Computed values

crystal  space group  theory  remark  highest zone-center phonon [cm⁻¹]
InO  I4/mmm  PBEsol  without LO-TO splitting  513
rhombohedral B4NP2As  #160  r2SCAN  without LO-TO splitting  984
tetragonal BaPb2MgO  #123  PBEsol  without LO-TO splitting  323
cubic AgAl  #198  r2SCAN  without LO-TO splitting  279